Computed values

Within RPBE, a single Mg adatom at an A step (with a square microfacet) of Ir(111) is found to have an energy at the step's foot relative to the terrace of -1.007 eV.